Computed values

crystal & system & functional & remark & result \\
\hline
(-111) facet of monoclinic HfO₂ bearing 2.3 terminal and 6.9 bridging chlorine atoms per square nanometer & tricarbonyl(2,3-dimethylbutadiene)ruthenium adsorbed, 1.31 nm² cell & transition-state theory on HSE06-D3(BJ)//r²SCAN+rVV10 & not checked against measurements; includes the strain of a crowded layer & log10 of the molecular desorption rate constant in s⁻¹ at 150 °C 10.6; log10 of the molecular desorption rate constant in s⁻¹ at 250 °C 12.1; log10 of the molecular desorption rate constant in s⁻¹ at 350 °C 13.0 \\
amorphous SiO2 with 4.1 OH per nm² & (cyclopentadienyl)tris(dimethylamido)hafnium adsorbed on a full inhibitor layer of octylphosphonic acid (bound by OctPO3H2 + OH* → PC8H18O3* + H2O; 4.1 per nm²), 1.45 nm² cell & transition-state theory on r²SCAN+rVV10 & not checked against measurements; one patch of a glass that a learned potential made; the slab has a lower form; with estimated vibrations & log10 of the molecular desorption rate constant in s⁻¹ at 150 °C 12.2 \\
clean TiN (100) facet & Mo(CO)6 adsorbed on a full inhibitor layer of 1-octanethiol (bound by OctSH → C8H17S* + ½ H2; 5.6 per nm²), less one molecule per cell,, 1.78 nm² cell & transition-state theory on optB88-vdW//r²SCAN+rVV10 & not checked against measurements; its electronic state is in doubt; the reference layer relaxed to a lower form; with estimated vibrations & log10 of the molecular desorption rate constant in s⁻¹ at 150 °C 10.0; log10 of the molecular desorption rate constant in s⁻¹ at 250 °C 11.3; log10 of the molecular desorption rate constant in s⁻¹ at 350 °C 12.1 \\
bare Cu(100) surface & tetrakis(dimethylamido)hafnium adsorbed on a full inhibitor layer of butanethiol (bound by BuSH → C4H9S* + ½ H2; 5.9 per nm²), 1.01 nm² cell & transition-state theory on r²SCAN+rVV10 & not checked against measurements; with estimated vibrations & log10 of the molecular desorption rate constant in s⁻¹ at 150 °C 12.0 \\
bare W(110) surface & tricarbonyl(cycloheptatriene)molybdenum adsorbed on a full inhibitor layer of ethanol (bound by EtOH → C2H5O* + ½ H2; 6.7 per nm²), less one molecule per cell,, 1.48 nm² cell & transition-state theory on r²SCAN+rVV10 & not checked against measurements; it binds more strongly between the inhibitors; rates may be too high at low temperature; the reference layer relaxed to a lower form; with estimated vibrations & log10 of the molecular desorption rate constant in s⁻¹ at 150 °C 12.9 \\